Computed values

## copper niobium sulfide (space group I-42m)
DFT (r2SCAN) results
crystallographic density D_x: 4.58 g/cm^3
cohesive energy: 4.40 eV per atom

## germanium oxide (space group I4/mcm), gap: G0W0
the Bethe-Salpeter equation (on r2SCAN's bands) results
S_1 exciton binding energy (BSE): 0.522 eV
first bright exciton energy above S_1: 0.000 meV
total oscillator strength of the first bright excitonic transition: 1.71 per nm³
first bright exciton's oscillator strength in its most strongly absorbed polarisation: 2.6 per nm³
ΔE_ST: 254.3 meV

## GaNTi2 (space group P63/mmc)
DFT-PBEsol results
electron-phonon resistivity at room temperature along the direction of highest conductivity: 20.16 uOhm cm
ratio of the resistivity along the least conductive direction to that along the most conductive: 1.06
Ziman resistivity ρ_e-ph at T = 77 K: 1.90 uOhm cm
temperature coefficient of the phonon-limited resistivity at room temperature: 0.43 % per K
Drude relaxation time at room temperature: 18.1 fs
ħω_p (PBEsol): 3.63 eV

## Ge3Ni4P9 (space group R3)
DFT (r2SCAN) results
cell volume per atom: 15 Å³/atom

## ordered Zr1.5Ti0.5Sb (space group P-4m2)
DFT (r2SCAN) results
crystallographic density D_x: 7.22 g/cm^3
energy relative to competing phases: 11 meV atom⁻¹
cohesive energy: 5.21 eV per atom
total DOS at the Fermi energy: 0.58 per eV per atom

## LiCaAl (space group Imma)
anisotropic Eliashberg theory in PBEsol results
superconducting critical temperature T_c (anisotropic Migdal–Eliashberg): 0.0 K

## GaNb2V3 (space group R-3m)
DFT (r2SCAN) results
crystallographic density D_x: 7.40 g/cm^3
energy relative to competing phases: 46 meV atom⁻¹
cohesive energy: 5.12 eV per atom
total DOS at the Fermi energy: 0.67 per eV per atom

## niobium oxydibromide (space group P-1), gap: HSE06, wavelength: 473, thickness: 500
r2SCAN+D4 results
calculated Kane energy E_P of the lowest direct interband transition: 0.07 eV

## Be7N6Si (space group Pmn21)
DFT (r2SCAN) results
remark: without LO-TO splitting
highest-frequency Γ mode without LO–TO splitting: 1104 cm-1

## N2ScTi (space group P4/mmm)
DFT (r2SCAN) results
crystallographic density D_x: 4.85 g/cm^3
cohesive energy: 6.60 eV per atom
total DOS at the Fermi energy: 0.28 per eV per atom

## BaS3Te (space group P21/m)
DFT (r2SCAN) results
heat of formation: -1.1 eV per atom

## Y2NbRu3 (space group P63/mmc)
linear response in PBEsol results
λ_e-ph: 1.02

## O6PaPoY (space group C2/m)
DFT (r2SCAN) results
heat of formation: -3.0 eV per atom

## KNaO4S (space group P3)
DFT (r2SCAN) results
remark: without LO-TO splitting
highest-frequency Γ mode without LO–TO splitting: 1210 cm-1

## palladium thiophosphate (space group P-3m1)
r2SCAN, of the electrons alone, at long wavelengths results
birefringence magnitude: 0.051
optical refractive index: 2.540

## Ta8Ti (space group I4/mmm)
DFT (r2SCAN) results
cell volume per atom: 18 Å³/atom

## chalcopyrite CuBSe2 (space group I-42d), temperature: 600, doping: 20
a constant relaxation time in r2SCAN with spin-orbit coupling results
CRTA Seebeck coefficient α at an n-type carrier density of 10²⁰ cm⁻³ and 600 K: -185 μV K⁻¹
S (p-type, 10²⁰ cm⁻³, 600 K, constant τ): 224 μV K⁻¹

## Ba5Cl4Se3 (space group R-3m)
DFT (r2SCAN) results
optical dielectric constant: 3.77

## disodium oxide (space group Fm-3m)
hybrid DFT (HSE06) results
calculated lowest direct bandgap: 3.54 eV

## BaSnTe2 (space group R-3m)
DFT (r2SCAN) results
electronic dielectric permittivity ε_el (r2SCAN meta-GGA): 10.08

## BCoLaN (space group P4/nmm)
DFT (r2SCAN) results
heat of formation: -1.0 eV per atom

## AcGa2N3Sr2 (space group I4/mmm)
DFT (r2SCAN) results
crystallographic density D_x: 6.27 g/cm^3
cohesive energy: 4.25 eV per atom
total DOS at the Fermi energy: 0.25 per eV per atom

## monoclinic lithium metatitanate
r2SCAN+U results
heat of formation: -2.9 eV per atom
observed: formation enthalpy -2.8859 eV/atom (298.15 K)

## Li3Tl7 (space group P63mc)
a learned potential, Reuss's bound at 300 K, on a structure that the potential relaxed and DFT didn't results
bulk modulus in the Reuss approximation at room temperature computed with a machine-learned force field: 29.9 GPa

## Br2SeSn2 (space group C2/m)
r2SCAN+rVV10 results
frequency of the lowest Γ-point optical mode: -10 cm-1
highest zone-centre phonon wavenumber with the longitudinal-optical (LO) correction: 197 cm-1

## O10P2TiW (space group P1)
r2SCAN+rVV10 results
net magnetization: 0.0 μ_B/atom

## Rb2PdO2 (space group I4/mmm)
DFT (r2SCAN) results
largest local moment: 0.80 Bohr magnetons
J_s: 0.00 T
energetic preference for ferromagnetism over the lowest-lying alternative ordering: -5 meV per magnetic atom

## ThCr2Si2-type As2BaRu2
DFT (r2SCAN) results
r2SCAN electron-phonon resistivity at room temperature in the lowest-resistivity direction: 24.89 uOhm cm
resistivity ratio of the least conductive to the most conductive direction at the r2SCAN level: 1.63
r2SCAN electron-phonon resistivity at 77 K in the Ziman approximation: 4.89 uOhm cm
phonon-limited temperature coefficient of resistivity α (r2SCAN, 300 K): 0.36 % per K
electron transport lifetime τ_tr at room temperature (Drude model, r2SCAN): 19.3 fs
r2SCAN plasma frequency: 2.98 eV

## LuGe2 (space group Cmcm)
r2SCAN+rVV10 results
calculated energy gap: 0.0 eV
observed: band gap 0 eV (ZrSi2 type, a metal, no gap)

## β-LiAl (space group Fd-3m)
DFT (r2SCAN) results
average interband ε_2 from 800 to 2500 nm: 9.2
mean absorption cross section per unit volume of a small sphere in water at wavelengths from 700 to 1350 nm: 1.1 μm² per μm³
mean absorption cross section per unit volume of a small sphere in water at wavelengths from 400 to 700 nm: 6.2 μm² per μm³

## Ba2PbTeO6 (space group R-3)
DFT (r2SCAN) results
net magnetization: 0.0 μ_B/atom

## Ge3Rh2Te3 (space group R-3)
hybrid DFT (HSE06) results
calculated energy gap: 0.7 eV